Computed values

compound, symmetry, system, measured, theory, remark, result
SnSi4C5, I-4m2, "Sb substituting for Sn, 1 in 5", -, PBE, -, "a-axis length 3.187 angstrom; c lattice constant 22.68 angstrom; doped-site bond distance d_avg, averaged over the 4 nearest neighbours 2.109 angstrom; relative variation of the volume per atom -0.125 %"
δ-WN, P-6m2, "(11-20) surface, 10.0 Å film", -, PBEsol, -, DOS within ~0.2 eV of EF 0.444 states/eV per atom
TaScO4, Cmmm, "(100) facet, 6.7 Å film", -, PBE, -, IP 6.99 eV
Ge5Si3, P1, "neutral Ge vacancy (site 4 of 5), 32-atom cell, Si-rich", -, PET-MAD-S 1.6 (machine-learned potential), -, formation energy 3.27 eV
In3PAsSb, Imm2, "(100) facet, 8.9 Å film", -, vdW-DF-cx, -, electron affinity 4.00 eV
GaInS3, R32, "As substituting for S (site 1 of 2), 1 in 18", -, PBEsol, -, "a-axis length 6.406 angstrom; c lattice constant 17.10 angstrom; doped-site bond distance d_avg, averaged over the 4 nearest neighbours 2.652 angstrom; relative variation of the volume per atom 1.433 %"
ZnMg4O5, Immm, "(010) facet, 4.2 Å film", -, LDA, doubtful: it includes the strain energy of another functional's geometry, surface formation energy 1.32 J/m2
orthorhombic PbCsBr3, -, -, -, GLLB-SC, -, calculated band gap 4.83 eV
Zn5Se2Te3, R3m, -, -, PBEsol, -, elastic tensor component C13 32.68 GPa; elastic tensor component C33 101.5 GPa; elastic tensor component C44 22.09 GPa; Poisson's ratio (Hill) 0.301; longitudinal sound speed in the polycrystalline material 3.981 km/s; vt (polycrystal) 2.123 km/s
2H-PbI2, -, "2D slab, 3 layers", -, PBE+D3(BJ), -, IP 6.16 eV
VTa2B6, R-3m, "Nb substituting for vanadium, 1 in 4", -, PBE, -, "a-axis length 5.332 angstrom; c lattice constant 9.802 angstrom; doped-site bond distance d_avg, averaged over the 12 nearest neighbours 2.441 angstrom; relative variation of the volume per atom 1.148 %"
wurtzite AlAs, -, "(11-20) facet, 4.0 Å film", AlAs (F-43m): ionisation energy = 6 eV, PBEsol, -, IP 5.75 eV
Nb2TaHf3N6, P3m1, "Ti substituting for Hf (site 1 of 3), 1 in 12", -, LDA, -, "a-axis length 3.007 angstrom; c lattice constant 16.25 angstrom; doped-site bond distance d_avg, averaged over the 6 nearest neighbours 2.167 angstrom; relative variation of the volume per atom -0.736 %"
SnCdSi2O7, C2, "Bi substituting for Si, 1 in 6", -, PBEsol, -, "a-axis length 6.833 angstrom; b lattice parameter 8.728 angstrom; c lattice constant 4.758 angstrom; doped-site bond distance d_avg, averaged over the 4 nearest neighbours 2.105 angstrom; relative variation of the volume per atom 4.663 %"
L10 TiGa, P4/mmm, -, -, PBEsol, -, DOS within ~0.2 eV of EF 0.708 states/eV per atom; mean Fermi speed 4.216 10⁵ m/s
bcc Fe, Im-3m, "(001) facet, 4.2 Å film", -, PBEsol, -, mean nearest-neighbour (NN) spacing 2.407 angstrom; distance between the top and bottom atomic planes of the slab 2.763 angstrom; min. internuclear distance 2.407 angstrom